Calculated properties

- LaCr2AlO6 [R3, rhombohedral]: TASK (remark: not the ground state; doubtful) average electron effective mass 1.37 m0